Computed values

V_O near an interface of HfO₂/SiO₂/Si(001), 1.7 Å into the amorphous SiO2 from interface 3, the second interface of SiO2 with HfO2, at a site bonded to 2 Si
functional: TASK
remark: one site in one model; one charge is only metastable; the same calculation in HSE06 missed its lab check
transition level above valence band of Si (+1/0): -1.19 eV

interstitial Si near the interface of Si4O5N2 on Si(001), 1.2 Å into the Si from interface 1, bonded to 1 N + 1 O + 1 Si at charge +2, bonded to 1 N + 3 Si at charge 0
functional: r2SCAN
remark: one site in one model; a metastable level in HSE06; the same calculation in HSE06 missed its lab check
transition level above valence band of Si (+2/+1): 0.12 eV
transition level above valence band of Si (+1/0): 0.11 eV

H_i near the interfaces of the Hf₀.₅Zr₀.₅O₂/SiO₂/Si(001) stack, 0.7 Å into the amorphous SiO2 from interface 1, the upper (001) face of Si against SiO2, bonded to 2 Si at charge +1, bonded to 1 Si at charge -1
functional: TASK
remark: one site in one model; a metastable level in HSE06; its rebonding leaves an atom further out short of a bond; its depth differs with its charge; the same calculation in HSE06 missed its lab check
transition level above valence band of Si (+1/0): 0.83 eV

Si vacancy–H complex near the HfO₂/Si(001) interface, 3.1 Å into the Si from interface 1, the upper (001) face of Si against HfO2
functional: HISS
remark: one site in one model; the passivant doesn't stay bonded at the defect; includes a wider rearrangement of the stack; the defect moves or rebonds away from this site; its depth differs with its charge; the same calculation in HSE06 missed its lab check
transition level above valence band of Si (+2/+1): 1.02 eV
transition level above valence band of Si (+2/0): 1.07 eV
transition level above valence band of Si (+1/-1): 1.10 eV

interstitial H atom near the interface of a SiO₂ layer on Si(110), 4.4 Å into the amorphous SiO2 from interface 1, bonded to 1 O at charge +1, bonded to 1 Si at charge -1
functional: HISS
remark: one site in one model; its rebonding leaves an atom further out short of a bond; its depth differs with its charge; the same calculation in HSE06 missed its lab check
transition level above valence band of Si (+1/-1): 0.80 eV